Computed values

1. orthorhombic ordered Ga0.5In0.5As0.5Sb0.5 (space group Pmm2, No. 25), uniaxially strained by +2% along [010]: PET-OMat-S (machine-learned potential) atomic volume 30.2 Å3/atom
2. orthorhombic ordered Mg0.25Cd0.75Te (space group Amm2, No. 38): PET-MAD-S 1.6 (machine-learned potential) atomic volume 34.8 Å3/atom